Within HSE06 + SOC, mobile electrons in ordered In0.75Al0.25Sb [No. 215] is found to have a thermopower at 600 K for a doping level of 1e+18 cm⁻³ of -210 μV/K, a thermopower at 600 K for a doping level of 1e+19 cm⁻³ of -109 μV/K and a thermopower at 600 K for a doping level of 1e+20 cm⁻³ of -111 μV/K. Within r²SCAN + SOC, mobile electrons in AgCd2AlTe4 [No. 121] is found to have a thermopower at 600 K for a doping level of 1e+18 cm⁻³ of -315 μV/K, a thermopower at 600 K for a doping level of 1e+19 cm⁻³ of -141 μV/K and a thermopower at 600 K for a doping level of 1e+20 cm⁻³ of -51 μV/K. Mobile electrons in InP3O9 [No. 9] was studied in r²SCAN + SOC, where its thermopower at 600 K for a doping level of 1e+18 cm⁻³ equals -516 μV/K, its thermopower at 600 K for a doping level of 1e+19 cm⁻³ equals -320 μV/K and its thermopower at 600 K for a doping level of 1e+20 cm⁻³ equals -141 μV/K. Free holes in Ba2MgTeO6 [No. 225] was studied in r²SCAN + SOC, where its thermopower at 600 K for a doping level of 1e+18 cm⁻³ equals 813 μV/K, its thermopower at 600 K for a doping level of 1e+19 cm⁻³ equals 615 μV/K, its thermopower at 600 K for a doping level of 1e+20 cm⁻³ equals 417 μV/K and its thermopower at 600 K for a doping level of 1e+21 cm⁻³ equals 220 μV/K.